Simulation summary

r2SCAN+rVV10 gives the band of the O-H stretch of weakly hydrogen-bonded OH bonded to Si (one mode per cell) at the reacting site before the step O-Hf(C5H5)(OH)2* + H2O → O-Hf(OH)3* + CpH (earlier: HfCp(NMe2)3 binds at O-H and loses NMe2 as HNMe2, then H2O replaces the grafted group's NMe2 with OH, releasing HNMe2 (twice)) on α-cristobalite SiO₂(101) with a single-silanol density of 4.9 nm⁻² (computational cell 1.6 nm² in area) (remark: such values missed their lab check in r2SCAN+rVV10; rough for a hydrogen-bonded group) an anharmonic wavenumber estimated from a Morse potential of 3454 cm⁻¹.
r2SCAN on HSE06 geometries gives the Ni_Si defect in zinc-blende SiC (3C polytype, charge +1, spin 1/2, about C3v symmetry, nucleus: Ni with 4 C at 1.92 to 1.93 Å, part of the defect and with the most spin) (remark: not checked against measurements) a nickel-61 quadrupolar coupling constant CQ of -38.7 MHz.
r2SCAN meta-GGA predicts that N on O's site next to Y on Zr's site in HfZrO4 (Pc) (polar orthorhombic phase, Hf and Zr in alternate (001) planes, charge +1, at a 3-fold site of O, C1 symmetry, atom: the defect's N, with 1 O, 2 Hf and 1 Y as neighbours) has a largest eigenvalue of the on-site force-constant matrix (all other atoms held fixed) of 34.7 eV/Å², an on-site IFC (intermediate axis, other atoms fixed) of 17.1 eV/Å² and a self-force constant along the softest principal axis with the rest of the lattice frozen of 6.14 eV/Å².
r2SCAN-D4//ωB97X-D3(BJ) predicts that the gas-phase ion-pair formation e⁻ + Cu(nacnac)(NH3) → Cu(NH3)⁻ (as loosely held pieces) + nacnac⁺ (rearranged) + e⁻ (nacnac: N,N'-dimethyl-2,4-pentanediiminato) (remark: not checked against measurements) has a 0 K thermochemical threshold energy of 7.53 eV.